Computed values

With GFN1-xTB (tight binding), we obtain for GaAl4PAs4 (R3m, #160) (under +3.38% shear between [1-100] and [11-20]) a strain energy per atom of 2.669 meV atom⁻¹ and a shear component of the stress tensor of 1.151 GPa.
Calculations on Ti5MoCo4 (P4/mmm, #123) (+0.75% equibiaxial strain in (001)) with SevenNet-0 (machine-learned potential) yield a strain energy per atom of 0.603 meV atom⁻¹ and an average in-plane stress (tensile positive) of 0.955 GPa.
With DFT-r2SCAN, we obtain for 3R-CuGaO2 ([11-20] axis strained uniaxially by +1.5%) a strain energy per atom of 1.549 meV atom⁻¹ and an axial stress under uniaxial loading (tensile positive) of 3.144 GPa.
Calculations on Cu2ZnGeSTe3 (Cm, #8) (-2.4% equibiaxial strain in (001)) with MACE-MPA-0 (machine-learned potential) yield a strain energy per atom of 5.304 meV atom⁻¹ and an average in-plane stress (tensile positive) of -1.368 GPa.
Calculations on Y3GaO6 (Cmc21, #36) (-1% equibiaxial strain in (001)) with DFT-PBEsol yield a strain energy per atom of 2.576 meV atom⁻¹ and an average in-plane stress (tensile positive) of -2.949 GPa.
Calculations on BaNa2GeSSe3 (Cm, #8) (-1% equibiaxial strain in (001)) with SevenNet-0 (machine-learned potential) yield a strain energy per atom of 0.709 meV atom⁻¹ and an average in-plane stress (tensile positive) of -0.407 GPa.
Calculations on In2Al2NAs3 (Pmm2, #25) ([001] axis strained uniaxially by +1%) with MACE-MPA-0 (machine-learned potential) yield a strain energy per atom of 0.343 meV atom⁻¹ and an axial stress under uniaxial loading (tensile positive) of 0.483 GPa.
Calculations on In2O3 (Cmc21, #36) (+3% equibiaxial strain in (001)) with DFT-PBEsol yield a strain energy per atom of 10.77 meV atom⁻¹ and an average in-plane stress (tensile positive) of 2.933 GPa.
Calculations on RuZn7 (Fm-3m) (+2% uniaxial strain along [001], other dimensions held) with DFT-PBEsol (remark: doubtful) yield a strain energy per atom of 2.770 meV atom⁻¹.
With PET-OMAD-S (machine-learned potential), we obtain for SrLaAgSe3 (C2/m, #12) ((010) biaxial strain, ε∥ = +1.5%, ε⊥ = 0) a strain energy per atom of 3.289 meV atom⁻¹ and an average in-plane stress (tensile positive) of 1.258 GPa.
With MEAM (force field), we obtain for bcc V (+2% equibiaxial strain in (111)) a strain energy per atom of 6.657 meV atom⁻¹ and an average in-plane stress (tensile positive) of 3.769 GPa.
With DFT-PBEsol, we obtain for V2TiSi2C5 (P3m1, #156) (+0.5% equibiaxial strain in (0001)) a strain energy per atom of 0.643 meV atom⁻¹ and an average in-plane stress (tensile positive) of 1.960 GPa.
Calculations on a nanosheet of GaB3N2P2 (-2% in-plane uniaxial strain perpendicular to the shortest lattice vector) with DFT-r2SCAN yield a strain energy per atom of 5.495 meV atom⁻¹ and a uniaxial stress as force per unit width (positive for tension) of -4.236 N/m.
Calculations on Al2Ga3N3As2 (C2, #5) ((001) biaxial strain, ε∥ = +3%, ε⊥ = 0) with SevenNet-0 (machine-learned potential) yield a strain energy per atom of 16.48 meV atom⁻¹ and an average in-plane stress (tensile positive) of 5.340 GPa.
With DFT-r2SCAN, we obtain for In7PAs4Sb2 (R3m, #160) (+1.5% equibiaxial strain in (10-10)) a strain energy per atom of 3.873 meV atom⁻¹ and an average in-plane stress (tensile positive) of 1.415 GPa.
With PET-OMat-S (machine-learned potential), we obtain for NpGa3 (P4/mmm) (+2.25% uniaxial strain along [110]) (remark: not the ground state) a strain energy per atom of 3.237 meV atom⁻¹ and an axial stress under uniaxial loading (tensile positive) of 2.310 GPa.
With DFT-PBEsol, we obtain for Ni5Cu (P-6m2, #187) (-1.5% equibiaxial strain in (0001)) a strain energy per atom of 6.325 meV atom⁻¹ and an average in-plane stress (tensile positive) of -6.953 GPa.
Calculations on Co3Al4 (I4/mmm, #139) (-0.75% equibiaxial strain in (001)) with DFT-PBEsol yield a strain energy per atom of 0.899 meV atom⁻¹ and an average in-plane stress (tensile positive) of -1.503 GPa.
Calculations on Mo8Cr (I4/mmm, #139) (-1% equibiaxial strain in (001)) with PET-OMAD-S (machine-learned potential) yield a strain energy per atom of 4.263 meV atom⁻¹ and an average in-plane stress (tensile positive) of -4.635 GPa.
Calculations on W3Mo2 (Fmmm, #69) ([001] axis strained uniaxially by -1.5%) with DFT-PBEsol (remark: doubtful) yield a strain energy per atom of 4.159 meV atom⁻¹.
Calculations on Zr5TaGe4 (P4/m) (+1% biaxial strain in the (001) plane) with DFT-r2SCAN yield a strain energy per atom of 3.233 meV atom⁻¹ and an average in-plane stress (tensile positive) of 2.649 GPa.
With MACE-MPA-0 (machine-learned potential), we obtain for Hf4MoWPb2 (P4/mmm, #123) (+1% equibiaxial strain in (100)) a strain energy per atom of 1.757 meV atom⁻¹ and an average in-plane stress (tensile positive) of 1.325 GPa.
With PET-MAD-S 1.6+D3(BJ) (machine-learned potential), we obtain for YAuSnS3 (Cmcm, #63) (+1.5% equibiaxial strain in (001)) a strain energy per atom of 3.028 meV atom⁻¹ and an average in-plane stress (tensile positive) of 1.306 GPa.
Calculations on In4AlPAs4 (Cm, #8) (+2% equibiaxial strain in (001)) with SevenNet-l3i5+D3(BJ) (machine-learned potential) yield a strain energy per atom of 5.931 meV atom⁻¹ and an average in-plane stress (tensile positive) of 1.761 GPa.
With rev-vdW-DF2, we obtain for Sb4Te3 (R-3m, #166) ([0001] axis strained uniaxially by +2.4%) a strain energy per atom of 1.673 meV atom⁻¹ and an axial stress under uniaxial loading (tensile positive) of 0.681 GPa.
With PET-OMAD-S (machine-learned potential), we obtain for AgCuHgGeTe4 (I-4, #82) (uniaxial strain ∥ [110]: +1.6%, transverse dimensions constant) a strain energy per atom of 1.674 meV atom⁻¹ and an axial stress under uniaxial loading (tensile positive) of 1.130 GPa.
Calculations on Cs2NbI6 (Fm-3m, #225) (-2.4% equibiaxial strain in (110)) with PET-OMAD-S (machine-learned potential) yield a strain energy per atom of 4.145 meV atom⁻¹ and an average in-plane stress (tensile positive) of -0.690 GPa.
With DFT-PBEsol, we obtain for Nb2MoO8 (Cmm2, #35) ([010] axis strained uniaxially by -1.2%) a strain energy per atom of 1.837 meV atom⁻¹ and an axial stress under uniaxial loading (tensile positive) of -3.406 GPa.
With WC, we obtain for PbTe (P63/mmc) (+2% uniaxial strain along [0001], other dimensions held) a strain energy per atom of 3.048 meV atom⁻¹, an axial stress under uniaxial loading (tensile positive) of 1.472 GPa and a median of the optical transition energies of 2.137 eV.
Calculations on Rb2KAu3Bi2 (R-3m) (+3% shear strain between [0001] and [11-20]) with PET-OMat-S (machine-learned potential) yield a strain energy per atom of 0.639 meV atom⁻¹ and a shear component of the stress tensor of 0.189 GPa.
Calculations on Ti2GaC MAX phase (P63/mmc) (+1.2% uniaxial strain along [0001]) with PET-OMAD-S (machine-learned potential) yield a strain energy per atom of 1.343 meV atom⁻¹ and an axial stress under uniaxial loading (tensile positive) of 2.663 GPa.
With PET-OMAD-S (machine-learned potential), we obtain for BaRu2Ge2 (Fddd, #70) ((010) biaxial strain, ε∥ = +3%, ε⊥ = 0) a strain energy per atom of 25.45 meV atom⁻¹ and an average in-plane stress (tensile positive) of 6.013 GPa.